Computed values

bare Ru(0001), reaction [C5H14NSi]* + HfCpCl3 → Cl* + [C5H14NSi]Hf(C5H5)Cl2* (HfCpCl3 = trichloro(cyclopentadienyl)hafnium) at a full inhibitor layer of (dimethylamino)trimethylsilane (bound by SiMe3(NMe2) → SiC5H14N* + ½ H2; 1.9 per nm²), 1.57 nm² cell | r2SCAN+rVV10 (remark: an unconfirmed saddle) | TS bond length of the reacting Hf–N pair 2.26 Å | TS bond length of the reacting Hf–Cl pair 3.28 Å | TS bond length of the reacting Cl–Ru pair 2.67 Å